Calculated properties

GAM run on MnFe₂CoNi₈ [P4/mmm], neutral vacancy on the nickel sublattice (V_Ni) (site 1 of 3), periodic cell with 48 atoms finished: density of electronic states g(E) within roughly 0.4 eV on either side of the Fermi level = 0.829 states/eV per atom, spin polarisation near the Fermi level = -62.89 %, net spin magnetisation per cell = 65.12 μ_B, highest spin magnetic moment among all atomic sites = 3.570 μ_B
DFT (PBEsol) run on YAgSe₂ [P3̄m1] finished: calculated band gap Eg = 0.8 eV
hybrid DFT (HSE06) run on Li6TaNbO8 [Pm] finished: E_mix (ref. Li₃NbO₄ and Li₃TaO₄, both Pmn21) = 0.009 meV atom⁻¹
v2-sregTM run on WInO₄ [Cmmm] finished: density of electronic states g(E) within roughly 0.4 eV on either side of the Fermi level = 0.240 states/eV per atom
hybrid DFT (HSE06) run on MgZn₅O₆(100) slab [C2/m], film thickness 6.4 Å finished: calculated band gap Eg = 2.5 eV
hybrid DFT (HSE06) run on CaAg3In [I4mm] finished: calculated band gap Eg = 0.0 eV
DFT (PBEsol) run on Mg₃Ir₂Ag, slab model of the (110) surface, thickness t ≈ 11 Å (ordered-cell indices) finished: E_vac − EF = 4.4 eV
PET-OMat-S (machine-learned potential) run on Ta₈Ag₃Au [P1] finished: average volume per atom = 18 A^3/atom